First-principles data

Task: estimate the B3LYP-D4/C-PCM result for the second intermediate in the aqueous cleavage of the Zr-O bond of Zr(OSiH3)2(OH)-OSiH3 (a cluster model of a silicate of Zr) by F⁻ (3 further explicit waters, etchant at 1 mol/L, a path on which the metal first binds the new group; at this point: with the bond whole and a new group other than water on the metal).
Answer: Zr-O distance (bond to the leaving group) 2.352 Å, Zr-F distance (new bond) 2.039 Å and angle between the new bond and the bond to the leaving group 85 degrees